{"compound": "VFeCoNi", "space_group": "Pmmm", "method": "SevenNet-l3i5 (machine-learned potential)", "formation enthalpy [eV per atom]": -0.19}